DFT results

Compound & Symmetry & Functional & Result \\
\hline
MgGa$_{2}$Te$_{4}$ & No. 111 & HSE06 & cell parameter a 5.988 Å; lattice constant c 6.344 Å; density 4.922 g cm⁻³; average distance from each atom to its closest neighbor 2.672 Å \\
HfGeN$_{2}$O & No. 107 & MACE-MPA-0 (machine-learned potential) & Hill shear modulus 40.16 GPa; Hill-averaged Young's modulus 109.7 GPa; C11 166.2 GPa; C12 132.5 GPa; C13 101.1 GPa; C33 223.2 GPa \\
Cd$_{2}$CuInS$_{4}$ & No. 121 & r2SCAN+rVV10+SOC & calculated lowest direct band-gap energy E$_{dir}$ 0.548 eV \\
Sc2SiGe & Pm & r2SCAN & calculated band-gap energy 0.00 eV \\